HfTa (Pm-3m), -2.25% biaxial strain in the (001) plane
functional: DFT-r2SCAN
average DOS within approximately ±0.2 eV of the Fermi level: 1.771 states/eV per atom
average v$_{F}$: 4.301 10⁵ m/s
mean biaxial stress (tension positive): -1.186 GPa

rhombohedral Pb$_{7}$S$_{2}$Se$_{2}$Te$_{3}$ (R-3m)
functional: optB88-vdW
calculated band gap: 0.64 eV

monoclinic Lu$_{6}$Se$_{5}$ (C2/m), +1.6% equibiaxial strain in (001), other strain components zero
functional: DFT-r2SCAN
average DOS within approximately ±0.4 eV of the Fermi level: 0.542 states/eV per atom
mean biaxial stress (tension positive): 2.651 GPa

HgZn3S2Se2 (R3m), +1% biaxial strain in the (0001) plane
functional: Stillinger-Weber (force field)
V/N: 22.7 Å³/atom